Calculated properties

When Fe3 Rh5 (P4/mmm, No. 123) is calculated with PBEsol+DMFT, the largest persistent d-electron local moment in the paramagnet is 1.940 μB, the largest instantaneous d-shell moment m_inst is 2.495 μB and the quasi-particle mass in units of the bare band mass is 3.321.